With the study of adsorption in BEEF-vdW (on RPBE's structures), we obtain for a (1 1 0)-oriented surface of γ1-Al4Cu9 a σ_BEEF-vdW(ΔE_ads(S)) of 0.17 eV.

Calculations on the (11-22) surface of Ti4VSi3 in P-31m (slab: large) with the study of adsorption in BEEF-vdW (on RPBE's structures) yield a σ_BEEF-vdW(ΔE_ads(S)) of 0.30 eV.